At the LAK on r²SCAN geometries level, an O atom (bonded to 3 In; 2.83 Å from the defect) at an O vacancy (charge 0; the missing O was bonded to 2 In and 1 Ga; nearest metals Ga at 1.6 Å, In at 1.8 Å, In at 2.4 Å, Ga at 3.3 Å and Zn at 3.4 Å) in amorphous InGaZnO4 (cooled at 3 K/ps) (remark: such values missed their lab check; a learned potential made the glass) shows a quadrupole coupling C_Q of ¹⁷O of 3.62 MHz.
At the DD-PBE0 on HSE06 geometries level, C on Al's site in wurtzite AlN (P63mc) (charge 0, spin 1/2, about Cs symmetry, nucleus: Al with 4 N at 1.87 to 2.00 Å, 3.08 Å from the atom with the most spin, mean of 2 alike) shows a net spin on the atom (in its Voronoi cell) of 0.014 electrons.
At the DFT (r2SCAN) level, an O atom (bonded to 1 In and 2 Ga; to 2 In and 2 Ga without the defect; 2.77 Å from the defect) at an O vacancy holding one H (charge +1; as H on metal; the missing O was bonded to 2 In and 1 Ga; nearest metals In at 2.0 Å, In at 2.1 Å, Ga at 2.8 Å, In at 3.1 Å and Ga at 3.2 Å) in amorphous In-Ga oxide (In:Ga = 2:1) (remark: such values missed their lab check; a learned potential made the glass; includes a lasting rearrangement of the glass; the sign means little, as η is near 1) shows a quadrupole coupling C_Q of ¹⁷O of 5.27 MHz and a field-gradient asymmetry η of 0.93.
According to optB86b-vdW on r²SCAN geometries, vacancy-mediated migration of copper in Si2 W1 (I4/mmm, no. 139) (on W's site, paired with a vacancy of W, rich limits set by the pure elements or spontaneous vacancies, ignoring other compounds) (remark: the same calculation in r2SCAN missed its lab check; may not be converged with the cell's size; an upper bound; diffusion in real samples may be far faster) has an activation energy of diffusion with equilibrium vacancies (W-rich) of 9.17 eV and an activation energy of diffusion with equilibrium vacancies (Si-rich) of 8.25 eV.
At the ωB97M-V/SMD//B3LYP-D4 with no outer waters level, V(OH)<sub>2</sub>(H<sub>2</sub>O)<sub>4</sub>⁺ (aq) (octahedral, triplet) shows a HOMO energy of -9.166 eV, a LUMO energy (may be a diffuse state) of 0.456 eV, a continuum solvation energy of -361.5 kJ/mol and a dipole moment (about the center of mass) of 8.99 D.
At the rev-vdW-DF2 level, the reaction CHNH* → CH* + NH* on Si/Ti-terminated C54-TiSi2(131) (axes a < b < c) (remark: not checked against measurements) shows a reaction energy (each species adsorbed separately) of -1.01 eV.
At the ωB97M(2)//PBE0-D3(BJ) level, the gas-phase reaction Ba(NEt2)2 → BaH(NEt2) + EtN=CHMe (remark: not checked against measurements; the saddle lies below the separated products) shows an activation enthalpy at 298 K (one step) of 87.8 kJ/mol.
At the r²SCAN+rVV10//rev-vdW-DF2 level, the reaction Pt(CH2CHCH2)* → Pt* + CH2CHCH2* on Si-terminated PtSi(011) (axes b < a < c) (remark: this method puts whole depositions too far uphill) shows a reaction energy (each species adsorbed separately) of 0.31 eV.
At the DD-PBE0 on r²SCAN geometries level, an Cu atom inserted into amorphous Ta<sub>2</sub>O<sub>5</sub> (charge +2, mean over cells) (remark: not checked against measurements; a learned potential made the glass) shows a barrier to migrate 10 Å from its lowest site of 1.63 eV.
At the r²SCAN+rVV10 level, an isolated slab of 8 cation layers cleaved from bulk α-Ga<sub>2</sub>O<sub>3</sub> (corundum, R-3c) along the (01-12) plane (indexed on a 5.0 × 5.0 × 13.4 Å cell, with 1 HF taken up on each face per 27 Å² cell) (remark: not checked against measurements) shows a surface stress along the cell's 4.99 Å edge (positive if tensile) of 1.61 N/m, a surface stress perpendicular to the cell's 4.99 Å edge (positive if tensile) of 1.30 N/m and a magnitude of the shear surface stress along the cell's 4.99 Å edge of 0.74 N/m.
According to RPBE//rev-vdW-DF2, Al(CH<sub>3</sub>)<sub>3</sub>F* on Al-terminated Al<sub>3</sub>Ti(110) (remark: the same calculation in rev-vdW-DF2 missed its lab check) has a formation energy (against Al(s), CH4(g), HF(g) and H2(g)) of 0.44 eV.
At the LAK on r²SCAN geometries level, an O atom (bonded to 3 In; to 2 In and 1 Ga without the defect; 2.79 Å from the defect) at an O vacancy holding one H (charge -1; as H on metal; the missing O was bonded to 3 In and 1 Zn; nearest metals In at 1.7 Å, Zn at 2.1 Å, In at 2.5 Å, In at 2.6 Å and In at 3.4 Å) in In-Ga-Zn oxide (amorphous, 5:1:3 metal atomic ratio) (remark: such values missed their lab check; a learned potential made the glass; it may ionize in a larger cell; metals trap two of the electrons, and in HSE06 such forms are almost never as stable as charge +1) shows a quadrupole coupling C_Q of ¹⁷O of 5.45 MHz.
At the rev-vdW-DF2 level, the reaction cyclo[C(CH3)CH2CH2CH2CH2]* → cyclo[C(CH3)CH2CH2CH2CH]* + H* on Ir(211) shows a C-H distance in the transition state (breaking bond) of 1.36 Å, a magnitude of the transition state's imaginary frequency (rigid slab) of 351 cm-1, a net Bader charge on the adsorbate in the transition state of 0.11 e and a zero-point correction to the forward barrier of -0.10 eV.
At the hybrid DFT (HSE06) level, wurtzite-structure GaN containing 25 at.% magnesium and 25 at.% tin relative to total cations (stress-free, one quasi-random Ga24Mg12Sn12N48 cell, single domain) (remark: the same calculation in r2SCAN+rVV10 missed its lab check) shows a piezoelectric constant d33 of 5.7 pm/V, a piezoelectric constant d31 of -2.5 pm/V, a piezoelectric constant d15 of -4.4 pm/V and a piezoelectric constant d33,f of a clamped film (along c) of 4.06 pm/V.
According to RPBE//rev-vdW-DF2, Al1 Pd1(210) surface (P2<sub>1</sub>3, no. 198) (outer planes as cut: AlPd/Pd/Al/Al at depths of 0.0/0.2/0.3/0.4 Å) (remark: not checked against measurements) has a work function of 4.54 eV.
According to ωB97M-V//ωB97X-D3(BJ), the gas-phase dissociation MoO2Et → MoO2 + C2H5 (remark: not checked against measurements) has a bond dissociation energy at 0 K of 3.10 eV.
At the PBEsol ΔSCF on r²SCAN+rVV10 geometries level, a surface Cu atom (bonded to H and 9 Cu; level with the adsorbate-free surface's top heavy atom; one of 3 alike) beside reacted SiH3(NiPr2) (split into C6H16NSi (on Cu) and H (on Cu)) on bare Cu(111) surface (coverage 1.14 per nm²) (remark: its lab check passed, but had no case like this; other products may be lower) shows a core-level Cu 2p3/2 binding energy (from the Fermi level, calibrated to one measured line) of 932.71 eV and a core-level Cu 2p3/2 binding-energy shift (relative to the substrate's own line) of -0.10 eV.
At the PBEsol ΔSCF on r²SCAN+rVV10 geometries level, an O atom (in C6H20HfN3O3Zr; bonded to Hf and Zr) of the adsorbed product of the step Hf-O-H* + Zr(NMe2)4 → Hf-O-Zr(NMe2)3* + HNMe2 (earlier: HfCl4 binds at O-H and loses Cl as HCl, then H2O replaces the grafted group's Cl with OH, releasing HCl (three times)) on (101) surface of α-cristobalite SiO<sub>2</sub> with a single-silanol density of 4.9 nm⁻² (coverage 0.61 per nm²) (remark: its lab check passed, but had no case like this; the product may have lower forms) shows a core-level O 1s binding energy (from the vacuum level of the adsorbate-free surface, calibrated to one measured line) of 535.61 eV and a core-level O 1s binding-energy shift (relative to the substrate's own line) of -2.33 eV.
At the PBEsol on r²SCAN geometries level, an extra Bi atom in organosilicate glass (SiCOH) with CH2 as a quarter of its bridges (charge -1, Fermi level at mid-gap, mean over cells' lowest sites) (remark: not checked against measurements; the glass is a bond-switching model) shows a solution energy (against bulk Bi) of 3.73 eV and a solution energy (against a free Bi atom) of 0.82 eV.
At the DFT (r2SCAN) level, an O atom (bonded to 1 In, 1 Ga and 1 Zn; to 1 In, 1 Ga and 2 Zn without the defect; 2.80 Å from the defect) at interstitial H (charge -1; as H on metal; nearest metals Zn at 1.6 Å, In at 1.9 Å, Ga at 2.8 Å, In at 2.9 Å and In at 2.9 Å) in In-Ga-Zn oxide (amorphous, 1:2:1 metal atomic ratio) (remark: not checked against measurements; a learned potential made the glass; usually not the lowest form at this charge; without the cell's charged background, about 0.2 eV higher per unit of positive charge; with the core hole its sign may differ) shows an initial-state O 1s binding-energy shift (relative to its element's mean in the defect-free film) of -0.17 eV and an initial-state O 1s binding-energy shift (relative to the same atom without the defect) of -0.38 eV.
At the ωB97M-V//ωB97X-D3(BJ) level, the gas-phase dissociation TiCl4(NMe3) → TiCl3(NMe3) + Cl (remark: not checked against measurements) shows a bond dissociation energy at 0 K of 2.77 eV.
According to RPBE//rev-vdW-DF2, the formation of AlI* and CH<sub>3</sub>CH(CH<sub>3</sub>)O* from Al(CH<sub>3</sub>CH(CH<sub>3</sub>)O)I* on the Al-terminated (110) facet of γ-phase TiAl has an activation barrier from the adsorbed reactant of 0.78 eV.
At the RPBE//rev-vdW-DF2 level, Si2Cl6 adsorbed on Si-terminated CoSi2(111) (remark: the same calculation in rev-vdW-DF2 missed its lab check) shows an adsorption energy (negative if bound) of 0.37 eV and a formation energy (against HCl(g), SiH4(g) and H2(g)) of -3.64 eV.
According to r²SCAN-D4//ωB97X-D3(BJ), gaseous SiH2(iBu) (name: dihydrido(isobutyl)silicon) (remark: this method's mean absolute error is over its lab check's limit) has an adiabatic electron affinity of 1.11 eV.
According to scalar-relativistic Hartree-Fock, a neutral Ne atom interacting with a neutral Ge atom in vacuum (lowest electronic state found, relative to the separate atoms) (remark: not checked against measurements) has an interaction energy (1 Å apart) of 49.88 eV, an interaction energy (1.1 Å apart) of 30.36 eV, an interaction energy (1.2 Å apart) of 18.91 eV, an interaction energy (1.3 Å apart) of 12.08 eV, an interaction energy (1.4 Å apart) of 7.928 eV and an interaction energy (1.5 Å apart) of 5.344 eV.
According to RPBE + Boltzmann transport, B20 CoSi (P2<sub>1</sub>3, no. 198) (remark: the same calculation in r2SCAN missed its lab check) has an electron mean free path at 295 K, as ρλ over the phonon-limited resistivity of 14.2 nm and a current-weighted electron mean free path at 295 K of 26.2 nm.
According to RPBE, C_i in the asymmetric Σ23 (40.5°) (5 -14 3)/(-5 -13 6) GB, bcc Mo (site ranked 17 of 82 from the most stable by a learned potential, 0.66 solute atoms per nm²) (remark: not checked against measurements) has a segregation energy from its most stable site in bulk Mo (negative if bound) of -1.32 eV.
At the RPBE on rescaled r²SCAN geometries level, interstitial fluorine in Al2 Cu1 (I4/mcm, no. 140) (most stable site, F next to 2 Al, F taken from HF with release of H2) (remark: not checked against measurements) shows a solution energy (without zero-point energy) of 0.03 eV and a solution energy (with zero-point energy from r2SCAN) of -0.02 eV.
According to HSE06 ΔSCF on r²SCAN+rVV10 geometries, a C atom (bonded to 2 H, C and Al; C-C 1.54 Å, C-Al 2.00 Å) of intact adsorbed AlEt3 on clean m-HfO<sub>2</sub>(-111) (coverage 0.76 per nm²) (remark: its lab check passed, but had no case like this) has a core-level C 1s binding energy (from the vacuum level of the adsorbate-free surface, calibrated to one measured line) of 288.62 eV.
According to PBE0-D3(BJ), gaseous IrCp(CO)(NCMe) (NCMe: acetonitrile) has a dipole moment of 5.21 D, a HOMO energy of -4.72 eV, a computed HOMO-LUMO gap of 4.20 eV, a zero-point energy of 367.6 kJ/mol, a standard entropy at 298 K of 465 J/(mol K) and a harmonic wavenumber of the strongest infrared band of 2051 cm-1.
At the DFT (LDA) level, In/Ta co-substituted Pca2₁ HfO<sub>2</sub> (In on 12.5% of cation sites, Ta on 12.5% of cation sites) (stress-free, one quasi-random Hf24In4Ta4O64 cell, uniform polarization reversal with oxygen crossing the cation planes, through Pbcm) (remark: not checked against measurements) shows a switching barrier of 152.7 meV per formula unit, an energy of the reversed state relative to the start, with the dopants left in place of 1.8 meV per formula unit and a spontaneous polarization (half the charge switched along c) of 68.1 μC/cm².
At the PBEsol ΔSCF on r²SCAN geometries level, the hydrogen–hydrogen complex (H<sub>i</sub>–H<sub>i</sub>) in sapphire (Al<sub>2</sub>O<sub>3</sub>) (charge +2, atom: Al with 6 O at 1.81 to 2.21 Å, 4.0 Å from the defect) (remark: such values missed their lab check, which had only other elements) shows a core-level Al 2p binding-energy shift (relative to the perfect crystal) of 0.81 eV.